| Compound | Space group | System | Method | Remark | Result |
|---|---|---|---|---|---|
| beta-Si3N4 | P63/m | As on N's site, on the N site with 3 Si neighbours at a mean 1.74 Å, net spin 0 μB at charge -2 and 1 μB at charge -3 | HSE06 | it has rearranged away from the named sites; one charge is never the lowest (negative U); such values missed their lab check | emission FWHM at 0 K for hole capture in charge state -3 0.44 eV |
| SiClI₃_ad → SiI₃_ad + Cl_ad on δ-Ni₂Si (100) (Ni-terminated, axes b < a < c) | - | - | r2SCAN+rVV10//rev-vdW-DF2 | not checked against measurements | ΔE of reaction with adsorbates at infinite separation -1.60 eV |